DFT results

crystal  system  method  remark  result
Pca2₁ Hf0.25Zr0.75O2 with 12.5% La on cation sites, compensated by vacancies on 3.12% of O sites  relaxed lattice parameters and positions (zero stress), one Zr21Hf7La4O62 SQS, no configurational averaging  DFT-PBEsol  the polar phase is strongly distorted  mean static permittivity (at fixed strain) 30.1; static permittivity along the long axis a (at fixed strain) 25.0; static permittivity along b (at fixed strain) 31.6; static permittivity along the polar axis c (at fixed strain) 33.7
Pca2₁ Hf0.5Zr0.5O2 with 6.25% Ag on cation sites, compensated by vacancies on 4.69% of O sites  relaxed lattice parameters and positions (zero stress), one Hf15Zr15Ag2O61 SQS, no configurational averaging  DFT (LDA)  -  mean static permittivity (at fixed strain) 26.2; static permittivity along the long axis a (at fixed strain) 20.6; static permittivity along b (at fixed strain) 25.0; static permittivity along the polar axis c (at fixed strain) 33.0
monoclinic (P21/c) ZrO2 with Al on 6.25% of the cation sites and H on 3.12% of the anion sites  stress-free, one quasi-random Zr30Al2O62H2 cell  DFT-PBEsol  -  mean static permittivity (at fixed strain) 19.9; lowest principal static permittivity (at fixed strain) 16.6; middle principal static permittivity (at fixed strain) 20.5; highest principal static permittivity (at fixed strain) 22.7
(Y + Mo)-doped rutile TiO2 (16-f.u. cell, Ti sites substituted with 2 Y and 1 Mo)  most stable configuration found, fully relaxed cell, P1 symmetry, parent rutile axes a ≤ b, monodomain response at 0 K and fixed strain  r²SCAN+rVV10 with PBEsol's Born charges and ε∞  this method missed its lab check; the rutile cell is partly reconstructed; the rutile cell can't hold a distortion that may lower it; the cell is polar, so this may be a frozen ferroelectric's response; undoped rutile TiO2 comes out much too soft  mean static permittivity 148; static permittivity along a 136; static permittivity along b 135; static permittivity along c 172
perovskite BaZrO3 with 1 Zn for Zr and 2 La for Ba in 8 formula units  lowest arrangement found, stress-free, space group P1, pseudocubic axes a ≤ b ≤ c, single domain at 0 K and fixed strain  r²SCAN+rVV10 with PBEsol's Born charges and ε∞  this method missed its lab check; the cell is polar, so this may be a frozen ferroelectric's response  mean static permittivity 42.5; static permittivity along a 38.8; static permittivity along b 46.9; static permittivity along c 41.6
Hf0.5Zr0.5O2:Y,Cl (P21/c monoclinic) with 6.25% cation-site Y and 3.12% anion-site Cl  relaxed lattice parameters and positions (zero stress), one Hf15Zr15Y2O62Cl2 SQS, no configurational averaging  r²SCAN+rVV10  -  mean static permittivity (at fixed strain) 18.9; lowest principal static permittivity (at fixed strain) 16.0; middle principal static permittivity (at fixed strain) 19.9; highest principal static permittivity (at fixed strain) 20.8
rutile cell of 16 TiO2 formula units with substitution of 1 Pb for Ti and 2 F for O  most stable configuration found, fully relaxed cell, C2 symmetry, parent rutile axes a ≤ b, monodomain response at 0 K and fixed strain  r²SCAN+rVV10 with PBEsol's Born charges and ε∞  this method missed its lab check; the rutile cell can't hold a distortion that may lower it; the cell is polar, so this may be a frozen ferroelectric's response; undoped rutile TiO2 comes out much too soft  mean static permittivity 174; static permittivity along a 138; static permittivity along b 138; static permittivity along c 245
rocksalt CaO with 1 Ca replaced by Mg in a supercell of 16 formula units  stress-free, space group Im-3m, pseudocubic axes a ≤ b ≤ c, single domain at 0 K and fixed strain  DFT (LDA)  the same calculation in r2SCAN+rVV10 missed its lab check  mean static permittivity 16.2; static permittivity along a 16.2; static permittivity along b 16.2; static permittivity along c 16.2